Simulation summary

r²SCAN gives an O atom (bonded to 1 In and 2 Ga; 3.05 Å from the defect) at an O vacancy (charge +2; the missing O was bonded to 1 In and 2 Ga; nearest metals Ga at 2.1 Å, Ga at 2.3 Å, In at 2.4 Å, Ga at 3.1 Å and Ga at 3.2 Å) in amorphous In-Ga-O with In:Ga = 1:5 (remark: not checked against measurements; a learned potential made the glass; includes a lasting rearrangement of the glass; without the cell's charged background, about 0.2 eV higher per unit of positive charge; with the core hole its sign may differ) an initial-state contribution to the O 1s binding energy shift from the average over O atoms in the defect-free film of -0.05 eV and an initial-state oxygen 1s core-electron binding energy minus that of the same atom without the defect of -0.13 eV.
r²SCAN gives an O atom (bonded to 1 Ga and 2 Zn; 1.89 Å from the defect) at interstitial H (charge +1; as a hydroxyl; nearest metals Ga at 2.5 Å, Zn at 2.5 Å, Zn at 2.8 Å, Ga at 3.0 Å and Zn at 3.3 Å) in amorphous Ga-Zn-O with Ga:Zn = 1:2 (remark: not checked against measurements; a learned potential made the glass; includes a lasting rearrangement of the glass; without the cell's charged background, about 0.2 eV higher per unit of positive charge; with the core hole its sign may differ) an initial-state contribution to the O 1s binding energy shift from the average over O atoms in the defect-free film of 0.03 eV and an initial-state oxygen 1s core-electron binding energy minus that of the same atom without the defect of 0.43 eV.
r²SCAN predicts that an O atom (of a hydroxyl; neighbours Zn at 1.99 Å (which has 5 O), Zn at 2.03 Å (4 O), In at 2.57 Å (4 O); H at 0.994 Å; 0.99 Å from the defect) at interstitial H (charge -1; as a hydroxyl; nearest metals Zn at 2.4 Å, Zn at 2.4 Å, Zn at 2.7 Å, Zn at 2.7 Å and Zn at 3.0 Å) in amorphous In-Zn oxide (In:Zn = 1:5) (remark: not checked against measurements; a learned potential made the glass; it may ionize in a larger cell; metals trap two of the electrons, and in HSE06 such forms are almost never as stable as charge +1; includes a lasting rearrangement of the glass; without the cell's charged background, about 0.2 eV higher per unit of positive charge; with the core hole its sign may differ) has an initial-state contribution to the O 1s binding energy shift from the average over O atoms in the defect-free film of 0.20 eV and an initial-state oxygen 1s core-electron binding energy minus that of the same atom without the defect of 0.15 eV.
r²SCAN predicts that an O atom (bonded to 1 In and 2 Ga; 2.58 Å from the defect) at interstitial H (charge -1; as H on metal; nearest metals In at 1.8 Å, In at 1.9 Å, Ga at 2.6 Å, Ga at 3.0 Å and Ga at 3.1 Å) in amorphous In-Ga-O with In:Ga = 1:2 (remark: not checked against measurements; a learned potential made the glass; usually not the lowest form at this charge; includes a lasting rearrangement of the glass; without the cell's charged background, about 0.2 eV higher per unit of positive charge; with the core hole its sign may differ) has an initial-state contribution to the O 1s binding energy shift from the average over O atoms in the defect-free film of -0.29 eV and an initial-state oxygen 1s core-electron binding energy minus that of the same atom without the defect of -0.35 eV.